Computed values

| formula | functional | remark | result |
|---|---|---|---|
| orthorhombic BaCeO<sub>3</sub>(010)/cubic SnTe(100) heterojunction | r²SCAN+rVV10 with HSE06 band edges | - | valence-band offset (BaCeO<sub>3</sub> minus SnTe) -2.86 eV; conduction-band offset (BaCeO<sub>3</sub> minus SnTe) 0.779 eV |
| hexagonal PtSn(10-10) on orthorhombic SiSe<sub>2</sub>(010) | r²SCAN+rVV10 | this method failed a lab check: work of separation | W<sub>sep</sub> 0.299 J m-2 |
| hexagonal C(0001)/monoclinic SnNb<sub>2</sub>O<sub>6</sub>(001) interface | r²SCAN+rVV10 with HSE06 band edges | this method failed a lab check: a barrier's change between two metals on one substrate | n-type barrier height 0.357 eV; p-type barrier height 2.12 eV |
| Cr(110) deposited on AlF<sub>3</sub>(01−12) (rhombohedral trifluoride structure) | r²SCAN+rVV10 with HSE06 band edges | - | n-type barrier height 2.97 eV |
| trigonal SiO<sub>2</sub>(10-10) on orthorhombic BaSiN<sub>2</sub>(010) | r²SCAN+rVV10 | - | shortest distance across the interface 2.53 Å |
| cubic TiN(100) on rhombohedral LaCuO<sub>2</sub>(01-12) | r²SCAN+rVV10 | this method failed a lab check: work of separation | W<sub>sep</sub> 1.06 J m-2 |
| Pm-3m BaMoO3(110) on Fm-3m LaH2(110) | r²SCAN+rVV10 | - | W<sub>sep</sub> 2.49 J m-2; shortest distance across the interface 1.89 Å; ΔΦ (BaMoO<sub>3</sub> relative to LaH<sub>2</sub>) 1.79 eV |
| Fm-3m Ca(111) on P63/mmc Ti(0001) | r²SCAN+rVV10 | - | W<sub>sep</sub> 2.22 J m-2; shortest distance across the interface 3.01 Å; ΔΦ (Ca relative to Ti) -1.51 eV |
| monoclinic La<sub>2</sub>Si<sub>2</sub>O<sub>7</sub>(001)/trigonal CaZn<sub>2</sub>P<sub>2</sub>(0001) heterojunction | r²SCAN+rVV10 with HSE06 band edges | - | valence-band offset (La<sub>2</sub>Si<sub>2</sub>O<sub>7</sub> minus CaZn<sub>2</sub>P<sub>2</sub>) -3.40 eV; conduction-band offset (La<sub>2</sub>Si<sub>2</sub>O<sub>7</sub> minus CaZn<sub>2</sub>P<sub>2</sub>) 2.05 eV |
| P-3m1 CaMg2Sb2(0001) on P63/mmc MoTe2(0001) | r²SCAN+rVV10 with HSE06 band edges | - | valence-band offset (CaMg<sub>2</sub>Sb<sub>2</sub> minus MoTe<sub>2</sub>) 1.06 eV; conduction-band offset (CaMg<sub>2</sub>Sb<sub>2</sub> minus MoTe<sub>2</sub>) 1.02 eV |
| cubic SrS(100)/cubic CdS(110) heterojunction | r²SCAN+rVV10 with HSE06 band edges | - | valence-band offset (SrS minus CdS) 0.318 eV; conduction-band offset (SrS minus CdS) 1.62 eV |
| cubic Pt(100)/tetragonal ThOTe(001) interface | r²SCAN+rVV10 with HSE06 band edges | this method failed a lab check: a barrier's change between two metals on one substrate | n-type barrier height -0.0120 eV; p-type barrier height 0.554 eV |
| tetragonal FeF<sub>2</sub>(110)/cubic SiC<sub>2</sub>N<sub>4</sub>(100) heterojunction | r²SCAN+rVV10 with HSE06 band edges | - | valence-band offset (FeF<sub>2</sub> minus SiC<sub>2</sub>N<sub>4</sub>) 1.67 eV; conduction-band offset (FeF<sub>2</sub> minus SiC<sub>2</sub>N<sub>4</sub>) -0.184 eV |
| cubic V(110) on hexagonal Ti<sub>2</sub>AlC(0001) | r²SCAN+rVV10 | - | W<sub>sep</sub> 4.56 J m-2; shortest distance across the interface 2.51 Å; ΔΦ (V relative to Ti<sub>2</sub>AlC) -0.0825 eV |
| orthorhombic CaB<sub>2</sub>O<sub>4</sub>(101)/tetragonal CdZnTe<sub>2</sub>(100) [zincblende (110)] heterojunction | r²SCAN+rVV10 with HSE06 band edges | - | valence-band offset (CaB<sub>2</sub>O<sub>4</sub> minus CdZnTe<sub>2</sub>) -3.89 eV; conduction-band offset (CaB<sub>2</sub>O<sub>4</sub> minus CdZnTe<sub>2</sub>) 1.80 eV |
| orthorhombic NiGe(001)/monoclinic ScTaO<sub>4</sub>(010) interface | r²SCAN+rVV10 with HSE06 band edges | this method failed a lab check: a barrier's change between two metals on one substrate | n-type barrier height 1.29 eV; p-type barrier height 4.50 eV |